Computed values

the elementary step CH3CH2CH2CH* + * → CH3CH2CH2C* + H* on Mo(110) was studied in optB88-vdW//rev-vdW-DF2 (remark: not checked against measurements), where its reaction energy (each species adsorbed separately) equals -0.69 eV.
Within RPBE//rev-vdW-DF2, the reaction RuCp(CO)2* → RuCp(CO)* + CO* on Ru(10-15) (remark: this method puts whole depositions too far uphill) is found to have a reaction energy (each species adsorbed separately) of -0.48 eV.